{"formula": "TlTe", "sg": "No. 15", "case": "Bi incorporated on the Tl sublattice, 1 out of 16", "xc": "DFT (LDA)", "remark": "doubtful: it includes the strain energy of another functional's geometry", "substitution energy E_sub [eV]": 0.6}
{"formula": "Hf₃Ta₂S₅Se₅", "sg": "No. 156", "case": "As incorporated on the S sublattice (site 1 of 5), 1 out of 15", "xc": "DFT (r2SCAN)", "mean density of states in a window of roughly ±0.4 eV centred on E_F [states/eV per atom]": 0.300}
{"formula": "Ti₃Ta₂Nb₂N₇", "sg": "No. 8", "case": "neutral Ti vacancy (site 1 of 3), relative to the pure elements, supercell of 42 atoms", "xc": "hybrid DFT (HSE06)", "remark": "doubtful: it includes the strain energy of another functional's geometry", "ΔE_f [eV]": 3.2}
{"formula": "BiGaO3", "sg": "Pmc21", "case": "neutral O vacancy (site 1 of 3), 30-atom cell", "xc": "hybrid DFT (HSE06)", "calculated largest E_g near the Fermi energy [eV]": 2.024, "calculated energy of the lowest unoccupied state relative to the highest occupied state [eV]": 2.024}